DFT results

## baddeleyite (ZrO<sub>2</sub>), (Ge<sub>Zr</sub> + Y<sub>Zr</sub>) complex, charge 0, spin 1/2, about C1 symmetry, nucleus: Zr with 7 O at 2.07 to 2.21 Å, 2.18 Å from the atom with the most spin
PBEsol on HSE06 geometries results
remark: a lower, rearranged state exists; the isotropic part lacks core polarization
b(⁹¹Zr) (axial hf coupling, A∥ = a + 2b): 0.26 MHz

## HfZrO4 (Pc), Ga on Hf's site next to Ta on Hf's site, polar orthorhombic phase, Hf and Zr in alternate (001) planes, charge +1, spin 1/2, about C1 symmetry, nucleus: Zr with 7 O at 2.01 to 2.35 Å, 2.35 Å from the atom with the most spin
PBEsol on HSE06 geometries results
remark: a lower, rearranged state exists; the isotropic part lacks core polarization
b(⁹¹Zr) (axial hf coupling, A∥ = a + 2b): -0.61 MHz